Calculated properties

Calculations on a (001)-oriented surface of Sm3Ir2Si2 (Cmcm) (Sm termination above Si) with r2SCAN yield an E_vac − E_F of 2.52 eV.
Calculations on a (111)-oriented surface of Ba2CaSnS4 (P2/m) (Ba2CaSnS4 termination above Ba2CaSnS4, from the bulk band edges) with r2SCAN+rVV10 yield a valence band maximum below the vacuum level of 3.74 eV.
Calculations on Mg on Cu's site in AgCu2NbSe4 (P-42m) with r2SCAN+rVV10 with HSE06 band edges yield a zero-phonon line for hole capture in charge state 0 of 1.38 eV, a reorganisation energy λ for hole capture by a centre of charge 0 of 0.05 eV, a luminescence band maximum for radiative capture of a hole by the defect with charge 0 of 1.34 eV and a luminescence band width at 300 K for capture of a hole by the defect with charge 0 of 0.12 eV.
Calculations on the (100) surface of Mo5Al22 (Fdd2) (ending in MoAl2 (out of MoAl5) over Al (out of MoAl2), Al (out of MoAl5), half a plane of Al, Al, Mo (out of MoAl), Al, Al (out of MoAl), half a plane of Al, MoAl4 (out of MoAl5), MoAl (out of MoAl2), 3 Al (out of MoAl5) and 2 Al) with r2SCAN yield a perpendicular relaxation of the outermost aluminum atoms away from the slab's central plane of -0.08 angstrom and a perpendicular relaxation of the outermost molybdenum atoms away from the slab's central plane of -0.19 angstrom.
With HSE06, we obtain for a statistically disordered mixed crystal of Mg0.125Zn0.875TiO3 (R-3) a theoretical band gap including spin-orbit coupling of 4.80 eV, a theoretical smallest direct band-gap energy E_g,dir of 4.85 eV and a theoretical E_g bowing factor of 0.42 eV.
With r2SCAN, we obtain for a (101)-oriented surface of MgZr3N4 (I4/mmm) (half a layer of MgN termination above ZrN) an azimuthally averaged tensile surface stress of 0.9 N/m.
With r2SCAN with HSE06 band edges, we obtain for Si on Al's site in Ga7AlO12 (P-1) (in the growth that favours it most) a defect formation energy at mid-gap of -0.11 eV.
With r2SCAN, we obtain for a (001)-oriented surface of CuCrHfS4 (Imma) (Hf2S4 termination above Cu, from the bulk band edges) a conduction band minimum below the vacuum level of 4.91 eV.